Compound, Symmetry, Functional, Result
Pd6InBi, P4/mmm, r2SCAN, shortest Pd–In distance 2.83 Å; smallest palladium–palladium separation d_min 2.83 Å; shortest Pd–Bi distance 2.86 Å
rhombohedral Ag4 Mg2 Sc1 Y1, #166, r2SCAN, shortest Sc–Ag distance 2.85 Å; shortest Mg–Ag distance 2.87 Å; shortest Y–Ag distance 3.00 Å
rhombohedral Ba2 F9 Ni2 Rb1, #160, r2SCAN+U, shortest Ni–F distance 1.95 Å; shortest Ba–F distance 2.68 Å; shortest Rb–F distance 2.85 Å
zircon-type scandium orthophosphate, -, r2SCAN, shortest P–O distance 1.54 Å; shortest Sc–O distance 2.16 Å
HfNb2Sb, Cmcm, r2SCAN, shortest Nb–Sb distance 2.82 Å; smallest niobium–niobium separation d_min 2.84 Å; shortest Hf–Sb distance 2.90 Å
rhombohedral Ga1 H3 O3, #148, r2SCAN, shortest O–H distance 0.98 Å; shortest Ga–O distance 1.96 Å
tetragonal Al2 Pd1 V1, #123, r2SCAN, shortest Pd–Al distance 2.65 Å; shortest V–Al distance 2.77 Å
Ti20Al3Si9, Pm, r2SCAN, smallest titanium–titanium separation d_min 2.52 Å; shortest Ti–Si distance 2.54 Å; shortest Ti–Al distance 2.61 Å